{"compound": "amorphous SiO2 with 4.1 OH per nm²", "system": "reaction [C2H3O2]* + MoO2Cl2 → Cl* + [C2H3O2]MoO2Cl at a full inhibitor layer of acetic acid (bound by AcOH + OH* → C2H3O2* + H2O; 3.4 per nm²), 1.45 nm² cell, gas at 10 Pa", "method": "transition-state theory on ωB97M-V//r²SCAN+rVV10", "remark": "not checked against measurements; a higher saddle may lie on the way; an unconfirmed saddle; one patch of a glass that a learned potential made; the slab has a lower form; with estimated vibrations", "log10(k/s⁻¹) from the adsorbed state at 400 °C": 1.5}
{"compound": "amorphous InGaZnO4", "system": "one H2 molecule, at one cell's bottleneck, in a ring of 1 Ga, 1 In, 2 Zn and 4 O atoms, centred 2 Å from the nearest atom of the undisturbed glass, closest contact H to Zn 1.97 Å", "method": "r²SCAN+rVV10", "remark": "not checked against measurements; a learned potential made the glass; bonds of the glass change; for the intact gas, which may also react with the glass", "permeation energy barrier ΔE_perm (top of the easiest pathway through the glass, with the free gas as zero) [eV]": 1.58, "E_TS − E_min for diffusion (TS: highest point of the easiest path through the glass, min: lowest-energy site) [eV]": 1.34, "ΔZPE (permeation barrier) [eV]": 0.16}
{"compound": "amorphous HfO₂ surface with an OH density of 6.7 nm⁻²", "system": "reaction O-H* + HfCpCl3 → O-HfCl3* + CpH (HfCpCl3 = trichloro(cyclopentadienyl)hafnium), 1.19 nm² surface unit cell", "method": "rev-vdW-DF2//r²SCAN+rVV10", "remark": "not checked against measurements; one patch of a glass that a learned potential made", "reaction energy from the separated reactants to the adsorbed products [eV]": -1.39, "ΔE_r for non-interacting reactants going to non-interacting products [eV]": -1.22, "gaseous product desorption energy [eV]": 0.17}
{"compound": "clean Ru(0001)", "system": "reaction Ru(tmm)(CO)3 → C7H5O3Ru* + H* (by C-H scission; Ru(tmm)(CO)3 = tricarbonyl(trimethylenemethane)ruthenium) at a full inhibitor layer of trimethoxy(propyl)silane (bound by Si(nPr)(OMe)3 → SiC6H15O3* + ½ H2; 1.9 per nm²), 1.57 nm² supercell, gas pressure 10 Pa", "method": "transition-state theory on rev-vdW-DF2//r²SCAN+rVV10", "remark": "not checked against measurements; an unconfirmed saddle; assumes that the H is carried off; the inhibitors move aside, over an unknown barrier; with estimated vibrations", "log10 of the site-normalised net rate (s⁻¹) at 150 °C, parallel reactions not considered": -5.6, "log10 of the site-normalised net rate (s⁻¹) at 250 °C, parallel reactions not considered": -4.8, "log10 of the site-normalised net rate (s⁻¹) at 350 °C, parallel reactions not considered": -4.2}
{"compound": "clean Mo(110)", "system": "ordered monolayer of the sulfonic acid C12H26O3S (R-SO3H → RSO3* + ½ H2, R = dodecyl), 4.09 molecules/nm², 2 per cell", "method": "BEEF-vdW on rev-vdW-DF2 geometries", "remark": "this kind of calculation missed its lab check; such changes were mostly too negative", "overlayer-induced change in work function ΔW [eV]": -2.71}